At the transition-state theory on r2SCAN-D4//PBE0-D3(BJ) level, the gas-phase reaction Ta(iBu)Cl4 → TaHCl4 + Me2C=CH2 (remark: not checked against measurements; the saddle lies below the separated products) shows a decadic logarithm of k∞ in s⁻¹ at a temperature of 200 °C of 3.4, a decadic logarithm of k∞ in s⁻¹ at a temperature of 300 °C of 5.0 and a decadic logarithm of k∞ in s⁻¹ at a temperature of 400 °C of 6.2.